Formula, Space group, Method, Remark, Magnetic moment [μB/atom]
orthorhombic KCaLaF6, Cmcm, r²SCAN, -, 0.00
rhombohedral Mg11Ti3O14, R3, r²SCAN, -, 0.00
orthorhombic Na3AgO2, Ibam, HSE, -, 0.00
orthorhombic W2NiPt3, Pmmn, r²SCAN, -, 0.00
HgGaIO6, P-31c, r²SCAN+rVV10, -, 0.00
NiGeTeO6, P-31c, r²SCAN+U, -, 0.00
trigonal Cd4Ti8N7, P-3m1, r²SCAN, -, 0.00
Ti2Ru2PtTe, I-4m2, r²SCAN, -, 0.00
tetragonal Cu2GaAlS4, I-4, HSE, -, 0.00
hexagonal HoHI2, P63/mmc, r²SCAN+rVV10, 4f moments left out, 0.00
orthorhombic Sr2BeS3, Pnma, HSE, -, 0.00
Sr2CuO3, Immm, r²SCAN+U, -, 0.00
rhombohedral Ba5Bi2Te2, R3, r²SCAN+rVV10, -, 0.00
monoclinic Cd2Zn2PS2Br, P21, r²SCANh, -, 0.00
rhombohedral Os3S8, R-3, r²SCAN, -, 0.00
monoclinic SrHf(AsO4)2, C2/m, r²SCAN, -, 0.00
orthorhombic Ba4Ir3O10, Cmce, r²SCAN, the magnetic order is undecided, 0.06
Li2H4TeO6, C2/c, r²SCAN+rVV10, -, 0.00
NaPaO3, R3c, r²SCAN, -, 0.00
orthorhombic ordered Mg0.5Cd0.5S, Pna21, r²SCAN, -, 0.00
CaY3CuAu3Si4, P63/mmc, r²SCAN, -, 0.00
tetragonal Pt3AuSi, P4/nmm, r²SCAN, -, 0.00
rhombohedral YPt7Si6, R-3m, r²SCAN, -, 0.00
Zn2WO4, C2/c, r²SCAN+U, -, 0.00